Simulation summary

## ZrNi6In2Ga4 (P6/mmm)
r²SCAN+rVV10 results
shear modulus: 72 GPa
Young's modulus of elasticity: 186 GPa

## As3 Ba2 Ta1 (No. 15)
r²SCAN+rVV10 results
shear modulus: 18 GPa
Young's modulus of elasticity: 46 GPa

## Pd1 Sc1 (No. 221)
r²SCAN results
shear modulus: 40 GPa
Young's modulus of elasticity: 109 GPa

## ScHf2N2S2 (R-3m)
r²SCAN results
shear modulus: 66 GPa
Young's modulus of elasticity: 171 GPa

## chalcopyrite ZnSiP2 (I-42d)
r²SCAN results
shear modulus: 60 GPa
Young's modulus of elasticity: 148 GPa

## O1 Pb1 Pr1 (No. 129)
r²SCAN results
shear modulus: 28 GPa
Young's modulus of elasticity: 72 GPa

## Cd2 O8 Zr3 (No. 12)
r²SCAN results
shear modulus: 36 GPa
Young's modulus of elasticity: 99 GPa

## As1 Cd2 I3 K2 (No. 115)
r²SCAN+rVV10 results
shear modulus: 7 GPa
Young's modulus of elasticity: 18 GPa

## Ag1 La1 O1 Po1 (No. 129)
r²SCAN results
shear modulus: 30 GPa
Young's modulus of elasticity: 78 GPa

## Sb1 Se3 Y3 (No. 214)
r²SCAN+rVV10 results
shear modulus: 31 GPa
Young's modulus of elasticity: 78 GPa

## MoPt2-type WPt$_{2}$
GGA-PBEsol results
shear modulus: 158 GPa
Young's modulus of elasticity: 407 GPa

## Cd4 S5 Zn1 (No. 156)
r²SCAN+rVV10 results
shear modulus: 17 GPa
Young's modulus of elasticity: 48 GPa

## Nd1 O2 Te1 Tm1 (No. 107)
r²SCAN results
shear modulus: 32 GPa
Young's modulus of elasticity: 86 GPa

## Ba4 Ge19 Zn4 (No. 161)
r²SCAN results
shear modulus: 42 GPa
Young's modulus of elasticity: 103 GPa
experimental value: Ba4 Ge19 Zn4 (Pm-3n): Young's modulus = 100 GPa (298 K, resonant ultrasound spectroscopy)

## NdMg3 (Fm-3m)
r²SCAN results
shear modulus: 30 GPa
Young's modulus of elasticity: 72 GPa

## Ni4Ge3P9 (R-3)
r²SCAN results
shear modulus: 83 GPa
Young's modulus of elasticity: 205 GPa